Simulation summary

YRu4Sn6 [I-42m] | r2SCAN+SOC | computed bandgap energy 0.00 eV
ZrPt4Pd [Cmcm] | r2SCAN+SOC (remark: doubtful: it includes the strain energy of another functional's geometry) | formation energy -0.73 eV atom⁻¹
BaIrS2 [Cmcm] | MACE-MPA-0 (machine-learned potential) | VRH shear modulus G 19.98 GPa | polycrystalline Young's modulus (Hill) 53.48 GPa | highest zone-center phonon frequency of the computed cell 323.7 1/cm | Poisson's ratio (Hill) 0.338 | polycrystalline longitudinal sound velocity 3.505 km/s | transverse sound velocity v_t of the polycrystalline aggregate 1.733 km/s
V10Mn [C2/m], (001) slab, film thickness 4.9 Å | MACE-MPA-0 (machine-learned potential) | surface energy σ 2.86 J m⁻²
Mg4In3Ga2 [C2/m], (001) slab, film thickness 8.9 Å | r2SCAN meta-GGA | ⟨d_NN⟩ 2.926 Å | film thickness measured between the outermost atomic centers 7.594 Å | shortest interatomic distance 2.888 Å
Cu3Al [P63/mmc] | HSE06 hybrid DFT (remark: doubtful: it includes the strain energy of another functional's geometry) | formation energy -0.19 eV atom⁻¹; vs lab value: Cu3Al (phase not stated): formation enthalpy = -16.8 kcal/mol (298 K)
La6MoO12 [R-3] | r2SCAN+D3(BJ) | formation energy -3.47 eV atom⁻¹
CeO [Fm-3m], (001) surface, 12.3 Å film | GAM | work function φ 2.58 eV
Ti2Rh [I4/mmm], (110) slab, film thickness 6.4 Å | DFT (PBEsol) | work function φ 4.19 eV
Cd4Zn4S5Te3 [P3m1], neutral Zn vacancy (next to 3 S and 1 Te), 48-atom cell, from the pure elements | r2SCAN meta-GGA | formation energy 2.99 eV
MnRhNiAl [F-43m], (110) slab, film thickness 8.3 Å | PBEsol+DMFT | maximum PM-phase persistent d-shell moment 3.925 μ_B | maximum equal-time d-shell moment 4.022 μ_B
Ge3Se2O4 [P1] | DFT (PBEsol) (remark: doubtful: the cell and its end members may not have kept one structure) | excess enthalpy over a mechanical mixture of P3121 GeO2 and P3121 GeSe2 59.72 meV per atom